First-principles data

At the hybrid DFT (HSE06) level, $\mathrm{Sb_{Si}}$-$\mathrm{Zn_{Si}}$ in silicon (Si) (charge 0, spin 1/2, about Cs symmetry, nucleus: Si with 4 Si at 2.35 to 2.36 Å, 3.79 Å from the atom with the most spin, mean of 2 alike, the lower in isotropic coupling's size of 2 such) (remark: probably depends on the cell's size) shows a net spin on the atom (in its Voronoi cell) of 0.015 electrons, a net s spin on the atom (in its PAW sphere) of 0.001 electrons and a net p spin on the atom (in its PAW sphere) of 0.007 electrons.
At the DD-PBE0 on HSE06 geometries level, the point defect $\mathrm{Ir_{Si}}$ in alpha-quartz silica (P3$_2$21) (charge +2, spin 1/2, about C2 symmetry, nucleus: Ir with 4 O at 1.77 to 1.80 Å, part of the defect and with the most spin) shows a net spin on the atom (in its Voronoi cell) of 0.509 electrons.
At the r2SCAN on HSE06 geometries level, $\mathrm{H_{i}}$-$\mathrm{N_{i}}$ in m-hafnium oxide (charge +1, spin 1/2, about C1 symmetry, nucleus: Hf with 7 O at 2.03 to 2.30 Å and 1 N at 2.86 Å, 2.86 Å from the atom with the most spin) (remark: this charge is never the stable one) shows a net spin on the atom (in its Voronoi cell) of 0.005 electrons.
At the DD-PBE0 on HSE06 geometries level, the point defect $\mathrm{C_{Si}}$ in β-silicon nitride (charge -1, spin 1/2, about C1 symmetry, nucleus: Si with 4 N at 1.72 to 1.74 Å, 2.52 Å from the atom with the most spin) (remark: this charge is never the stable one) shows a net spin on the atom (in its Voronoi cell) of 0.034 electrons.
At the r2SCAN on HSE06 geometries level, Al on Ti's site in tetragonal SrTiO3 (I4/mcm) (charge 0, spin 1/2, about C1 symmetry, nucleus: O with 1 Al at 1.90 Å, 1 Ti at 1.96 Å and 4 Sr at 2.75 to 2.78 Å, 2.61 Å from the atom with the most spin) (remark: this charge is never the stable one; some of the distortion may be the host's own) shows a net spin on the atom (in its Voronoi cell) of 0.116 electrons.
At the PBEsol on HSE06 geometries level, the point defect $\mathrm{Vac_{C}}$ in 4H-silicon carbide (4H polytype, charge +1, spin 1/2, on the quasi-cubic site of C, about Cs symmetry, nucleus: Si with 3 C at 1.86 to 1.91 Å, 3.04 Å from the atom with the most spin) shows a net spin on the atom (in its Voronoi cell) of 0.126 electrons.
At the r2SCAN on HSE06 geometries level, the point defect $\mathrm{Cu_{Ti}}$ in anatase titanium dioxide (charge +2, spin 5/2, about Cs symmetry, nucleus: Ti with 6 O at 1.83 to 2.32 Å, 3.33 Å from the atom with the most spin) (remark: a lower, rearranged state exists) shows a net spin on the atom (in its Voronoi cell) of -0.040 electrons.
At the PBEsol on HSE06 geometries level, the point defect $\mathrm{Vac_{Ga}}$ in gallium arsenide (GaAs) (charge -2, spin 1/2, about C3v symmetry, nucleus: Ga with 4 As at 2.45 to 2.46 Å, 4.73 Å from the atom with the most spin, mean of 3 alike) (remark: sensitive to the k-mesh) shows a net spin on the atom (in its Voronoi cell) of 0.000 electrons.
At the r2SCAN on HSE06 geometries level, a vacancy of Si in zinc-blende SiGe (F-43m) (an ordered alloy, charge -1, spin 3/2, about Td symmetry, nucleus: Si with 4 Ge at 2.40 to 2.42 Å, 2.42 Å from the atom with the most spin, mean of 12 alike) shows a net spin on the atom (in its Voronoi cell) of 0.054 electrons.
According to hybrid DFT (HSE06), interstitial P in zinc-blende GaP (F-43m) (charge 0, spin 1/2, about Cs symmetry, nucleus: P with 4 Ga at 2.33 to 2.37 Å, 4.66 Å from the atom with the most spin, mean of 2 alike) has a net spin on the atom (in its Voronoi cell) of 0.029 electrons, a net s spin on the atom (in its PAW sphere) of 0.004 electrons and a net p spin on the atom (in its PAW sphere) of 0.015 electrons.
According to DD-PBE0 on HSE06 geometries, the point defect $\mathrm{N_{O}}$ in rutile tin dioxide (charge +1, spin 1, about Cs symmetry, nucleus: Sn with 5 O at 1.99 to 2.06 Å and 1 N at 2.43 Å, 2.43 Å from the atom with the most spin) (remark: this charge is never the stable one) has a net spin on the atom (in its Voronoi cell) of 0.007 electrons.
According to DD-PBE0 on HSE06 geometries, the point defect $\mathrm{Fe_{Si}}$ in sinoite (disilicon dinitride oxide) (charge +1, spin 3/2, about C1 symmetry, nucleus: Si with 1 O at 1.61 Å and 3 N at 1.71 to 1.75 Å, 3.04 Å from the atom with the most spin) (remark: the ground state is unsure) has a net spin on the atom (in its Voronoi cell) of 0.013 electrons.
According to DD-PBE0 on HSE06 geometries, a vacancy of O next to a vacancy of O in hexagonal La2O3 (P-3m1) (charge -3, spin 3/2, on the O site with 4 La at a mean 2.39 Å and the O site with 4 La at a mean 2.39 Å, about C2h symmetry, nucleus: La with 6 O at 2.37 to 2.84 Å, 3.72 Å from the atom with the most spin, mean of 4 alike) (remark: the ground state is unsure) has a net spin on the atom (in its Voronoi cell) of 0.160 electrons.
At the r2SCAN on HSE06 geometries level, interstitial F next to interstitial F in wurtzite GaN (P63mc) (charge -1, spin 1/2, about Cs symmetry, nucleus: Ga with 4 N at 1.90 to 1.97 Å, 1.9 Å from the atom with the most spin, mean of 2 alike) shows a net spin on the atom (in its Voronoi cell) of -0.009 electrons.